* vacuum-separated ZrO₂ (001) slab containing 6 cation planes and constructed from the non-centrosymmetric orthorhombic structure (space group Pca2_1), polar axis along c, uptake of 2 H₂O per face per 27 Å² cell, face polarity as cut: r²SCAN+rVV10 (remark: not checked against measurements; the film left that phase as it relaxed, and what it became depends on the search) mean bond length of O bound to 3 cations (at the polarization's negative face) 2.09 Å, mean Bader charge of O bound to 3 cations (at the polarization's negative face) -1.30 e, mean bond length of OH bound to 2 cations (at the polarization's negative face) 2.21 Å, mean Bader charge of OH bound to 2 cations (at the polarization's negative face) -0.70 e
* t-HfO₂ (110) slab in vacuum (P42/nmc, 6 cation layers), NH₃ adsorbed on both surfaces at 2 per 26 Å² each, indexed to lattice parameters 3.6, 3.6 and 5.2 Å: r²SCAN+rVV10 (remark: not checked against measurements; the film left that phase as it relaxed, and what it became depends on the search; the phase may yet survive in DFT) mean bond length of O bound to 3 cations (at the surface) 2.08 Å, mean Bader charge of O bound to 3 cations (at the surface) -1.30 e, mean bond length of O bound to 4 cations (at the surface) 2.18 Å, mean Bader charge of O bound to 4 cations (at the surface) -1.35 e, mean bond length of OH bound to 2 cations (at the surface) 2.14 Å, mean Bader charge of OH bound to 2 cations (at the surface) -0.70 e